First-principles data

nickel tin phosphide (Ni2SnP) in Pnma, structure optimized with r2SCAN, axes chosen so that a > c > b; LAK; mean Fermi velocity v_F: 6.44 ×10⁵ m/s
potassium graphitide (KC8) in Fddd, relaxed using the r2SCAN functional, a the shortest axis and c the longest; HSE06; mean Fermi velocity v_F: 8.11 ×10⁵ m/s
NiAs-type platinum monobismuthide, after r2SCAN structural relaxation; r2SCAN; mean Fermi velocity v_F: 10.5 ×10⁵ m/s
Zr-Rh compound Zr3Rh5 in Cmcm, structure optimized with r2SCAN, axes chosen so that a > c > b; HSE06; mean Fermi velocity v_F: 4.97 ×10⁵ m/s
strontium nickel germanide (SrNi2Ge2) in I4/mmm, after r2SCAN structural relaxation; PBEsol; mean Fermi velocity v_F: 5.48 ×10⁵ m/s
Sc-Rh-In compound Sc5Rh2In4 in Pbam, r²SCAN meta-GGA geometry, axes labelled b, a, c from longest to shortest; PBEsol; mean Fermi velocity v_F: 3.89 ×10⁵ m/s
Zr-Ti-Ni compound ZrTi2Ni9 in R-3m, after r2SCAN structural relaxation; PBEsol; mean Fermi velocity v_F: 3.65 ×10⁵ m/s
B2 RhGa in Pm-3m, r2SCAN structure; HSE06; mean Fermi velocity v_F: 9.29 ×10⁵ m/s